| Crystal | Space group | Method | Remark | Formation energy [eV per atom] |
|---|---|---|---|---|
| hexagonal Ag<sub>4</sub>Pt<sub>2</sub>GaGe (silver platinum gallium germanide) | No. 187 | r2SCAN-L | doubtful: it includes the strain energy of another functional's geometry | -0.12 |
| cubic CuSi<sub>2</sub> (copper silicide) | No. 225 | PBEsol | - | 0.12 |
| tetragonal BaTiNiAs<sub>2</sub> (barium titanium nickel arsenide) | No. 119 | PBEsol | - | -0.94 |
| tetragonal Hg<sub>5</sub>Zn<sub>2</sub>S<sub>7</sub> (mercury zinc sulfide) | No. 119 | AM05 | doubtful: it includes the strain energy of another functional's geometry | -0.30 |